Simulation summary

| Compound | Space group | Theory | Result |
|---|---|---|---|
| CaHfN2 | R-3m | HSE06 | calculated smallest direct gap 2.34 eV; D_calc 7.88 g cm⁻³; decomposition energy ΔEd (compound minus competing phases) -185 meV atom⁻¹ |
| 2H-LiNbSe₂ | - | HSE06 | calculated smallest direct gap 1.70 eV |